{"formula": "Nb₂RhAl₃", "sg": "P6₃/mmc, No. 194", "case": "neutral Rh-on-Al antisite, 36-atom host supercell, chemical potentials taken from the elemental phases", "xc": "PBEsol", "formation energy [eV]": 0.4}
{"formula": "CoAuIn₃", "sg": "P3m1, No. 156", "case": "(112̄0) slab, 6.7-Å-thick slab", "xc": "HISS", "remark": "doubtful: it includes the strain energy of another functional's geometry", "E_surf [J m⁻²]": 1.0}
{"formula": "ZrGeO₄", "sg": "C2/c, No. 15", "case": "Ru atom occupying a Zr lattice site, 1/4 substitution", "xc": "HSE06", "remark": "doubtful", "theoretical maximum bandgap in the neighbourhood of the Fermi energy [eV]": 2.038}
{"formula": "Ni₂In₃", "sg": "P3̄m1, No. 164", "case": "Pt atom occupying a Ni lattice site, 1/12 substitution", "xc": "PBEsol", "substitution energy E_sub [eV]": -0.6}